InAlAs2 (P3m1, trigonal), -2% biaxial strain in the (11-20) plane
functional: HSE06
strain normal to the (11-20) plane: 1.487 %

hexagonal La2O3 (P-3m1, trigonal), -2% biaxial strain in the (11-20) plane
functional: GGA-PBEsol
strain normal to the (11-20) plane: 2.080 %

Mg2Hg6S5Se3 (P3m1, trigonal), +2.4% biaxial strain in the (11-20) plane
functional: r²SCAN
strain normal to the (11-20) plane: -2.617 %

HfNbCGe (P-3m1, trigonal), +2.4% biaxial strain in the (11-20) plane
functional: r²SCAN
strain normal to the (11-20) plane: -1.888 %

Pr2O3 (P-3m1, trigonal), -3.6% biaxial strain in the (11-20) plane
functional: GGA-PBEsol
strain normal to the (11-20) plane: 3.639 %

GaBP2 (P3m1, trigonal), +0.8% biaxial strain in the (11-20) plane
functional: r²SCAN
strain normal to the (11-20) plane: -0.308 %

Ti2AlN (P6_3/mmc, hexagonal), -0.75% biaxial strain in the (11-20) plane
functional: r²SCAN
strain normal to the (11-20) plane: 0.384 %